DFT results

| Compound | Symmetry | Method | Result |
|---|---|---|---|
| VPoS2 | C2/m, no. 12 | r2SCAN+rVV10 | nearest neighbours (V–S) 2.28 Å; nearest neighbours (Po–Po) 3.04 Å |
| HfZr5In2 | Pbam | r²SCAN | nearest neighbours (Hf–Zr) 3.14 Å; nearest neighbours (Zr–In) 3.14 Å; nearest neighbours (Zr–Zr) 3.15 Å |